Simulation summary

We ran r2SCAN + a Boltzmann size-effect model on 9R Li (R-3m, no. 166) ((10-10) single crystal, transport along [-12-10], fully diffuse surface scattering (p = 0)) and found that its thin-film resistivity at 295 K (5 nm thick) is 16.4 μΩ cm, its thin-film resistivity at 295 K (10 nm thick) is 13.1 μΩ cm and its thin-film resistivity at 295 K (20 nm thick) is 11.3 μΩ cm.
When (CH3)2NNH2 adsorbed on the (0001) face of ruthenium with an existing adlayer of 1.9 EtCp/nm² (surface cell area 1.59 nm²) is calculated with rev-vdW-DF2, the shortest bond from adsorbate N to surface Ru is 2.19 Å, the longest C-N bond length within the adsorbate is 1.48 Å and the N-N bond length within the adsorbate is 1.48 Å.
When the bcc W(110)/melt-quenched TaN/bcc W(110) junction with a TaN thickness of about 10 Å (ensemble mean of 3 small samples, stack listed upward from the bottom, close-packed rows parallel) is calculated with r²SCAN (remark: this method missed its lab check; a learned potential made the glass), the rigid work of separation (at the weakest rigid cut) is 4.98 J/m² and the relaxed work of separation (at the weakest rigid cut) is 3.13 J/m².
When tetragonal (P42/nmc) Hf<sub>0.5</sub>Zr<sub>0.5</sub>O<sub>2</sub> doped with 12.5 at.% Si (cation basis) (zero external stress, random alloy modelled by one Hf<sub>14</sub>Zr<sub>14</sub>Si<sub>4</sub>O<sub>64</sub> SQS) is calculated with LDA (remark: not checked against measurements; the tetragonal cell is distorted, and is tetragonal only on average), the shortest edge of the pseudocubic cell is 4.959 Å, the middle edge of the pseudocubic cell is 5.019 Å and the longest edge of the pseudocubic cell is 5.147 Å.
When an O atom (bonded to 1 In, 1 Ga and 1 Zn; 2.72 Å from the defect) at interstitial H (charge -1; as a hydroxyl; nearest metals Ga at 2.4 Å, Zn at 2.6 Å, In at 2.8 Å, Zn at 3.3 Å and Zn at 3.4 Å) in amorphous InGaZnO4 of low density (4.75 g/cm³) is calculated with LAK on r2SCAN geometries (remark: such values missed their lab check; a learned potential made the glass; metals trap two of the electrons, and in HSE06 such forms are almost never as stable as charge +1; includes a lasting rearrangement of the glass), the quadrupole coupling C_Q of ¹⁷O is 4.80 MHz.
We ran ωB97M-V//r2SCAN+rVV10 with a CCSD(T) cluster correction on the reaction N-SiH(NMe2)2* + H → N-SiH(NMe2)(NMeCH2)* + H2 (hydrogen abstraction by a radical; following N-H* + SiH(NMe2)3 → N-SiH(NMe2)2* + HNMe2; the grafted Si is bonded to one NH of the surface) on β-Si<sub>3</sub>N<sub>4</sub>(0001) surface with 6.0 NH<sub>2</sub>/nm² and 6.0 NH/nm² (surface cell area 1.50 nm²) (remark: not checked against measurements) and found that its adsorption energy before reaction (negative if bound) is 0.16 eV, its reaction energy (from the separated reactants to the separated products) is -0.48 eV, its reaction energy (from the separated reactants to the adsorbed products, before desorption) is -0.51 eV and its desorption energy of the gaseous product is 0.03 eV.
We ran ωB97X-D3(BJ) on the transition state of the gas-phase protolysis Ru(dmpd)2 + HCl → Ru(dmpd)Cl + Hdmpd (singlet path, step 2 of 2; Hdmpd: 2,4-dimethyl-1,3-pentadiene, dmpd: 2,4-dimethylpentadienyl) and found that its magnitude of the imaginary frequency is 156 cm-1 and its total Hirshfeld charge on the first reactant's atoms is 0.52 e.
When SiH4 adsorbed on Rh(111) precovered with 1.3 acac per nm² (1.57 nm² cell, acac: acetylacetonate) is calculated with r2SCAN+rVV10//rev-vdW-DF2 (remark: the same calculation in rev-vdW-DF2 missed its lab check on clean surfaces; it may split as it lands; the slab's lower magnetic state isn't used), the adsorption energy (negative if bound) is -0.19 eV.